Computed values

PBEsol predicts that CuUGe (#187) has an a of 4.086 Å, a lattice constant c of 3.804 Å, a crystal density of 11.30 g/cm³, a mean nearest-neighbour distance of 2.583 Å and a shortest interatomic distance of 2.359 Å.

r2SCAN predicts that NiMg3O4 (#221) has an a of 4.188 Å.

PBEsol predicts that Sn3Co2RuSc3 (#189) has an a of 7.391 Å, a lattice constant c of 3.301 Å, a crystal density of 7.551 g/cm³, a mean nearest-neighbour distance of 2.708 Å and a shortest interatomic distance of 2.641 Å.

r2SCAN gives Cr incorporated on the Mn sublattice (Cr_Mn) in stannite-type InMn2CuSe4 (#121) (substitution level 1/8) an a of 5.845 Å, a lattice constant c of 11.54 Å, a ⟨d⟩ from the doped site to its 4 NNs of 2.514 Å and a volume change per atom of -0.144 %.

r2SCAN predicts that Cu incorporated on the Ni sublattice (Cu_Ni) in NiBa3O4 (#167) (substitution level 1/4) has an a of 7.835 Å, a lattice constant c of 16.66 Å, a ⟨d⟩ from the doped site to its 3 NNs of 1.862 Å and a volume change per atom of 0.115 %.

r2SCAN predicts that Cl incorporated on the O sublattice (Cl_O) (next to 1 V) in VFeO4 (#74) (substitution level 1/16) has an a of 6.040 Å, a b of 6.127 Å, a lattice constant c of 7.011 Å, an average distance from the dopant site to its nearest neighbor of 2.314 Å and a volume change per atom of 4.769 %.

r2SCAN predicts that Cd substituting for Ga in Ca3GaO (Pm-3m) (1 in 8) has an a of 4.785 Å, a ⟨d⟩ from the doped site to its 12 NNs of 3.429 Å and a volume change per atom of 0.652 %.

r2SCAN+D3(BJ) gives Cl substituting for Te in 1T-TiTe2 (P-3m1) (1 in 18) an a of 3.756 Å, a lattice constant c of 6.611 Å, a ⟨d⟩ from the doped site to its 3 NNs of 2.568 Å and a volume change per atom of -0.260 %.

r2SCAN predicts that Hf incorporated on the Ta sublattice (Hf_Ta) in GaPt6Ta (#123) (substitution level 1/4) has an a of 3.955 Å, a lattice constant c of 7.861 Å, a ⟨d⟩ from the doped site to its 12 NNs of 2.805 Å and a volume change per atom of 0.275 %.

r2SCAN predicts that AlB3P2As2 (P3m1) has an a of 3.404 Å and a lattice constant c of 11.66 Å.

r2SCAN predicts that Nb2CoSi2 (Immm) has an a of 3.591 Å, a b of 5.023 Å, a lattice constant c of 7.776 Å, a crystal density of 7.126 g/cm³, a mean nearest-neighbour distance of 2.403 Å and an average bond length from Nb to its 15 closest atoms of 2.909 Å.

r2SCAN gives Se incorporated on the Cu sublattice (Se_Cu) in stannite-type CdCu2SiTe4 (substitution level 1/8) an a of 6.181 Å, a lattice constant c of 11.94 Å, a ⟨d⟩ from the doped site to its 4 NNs of 2.972 Å and a volume change per atom of 1.764 %.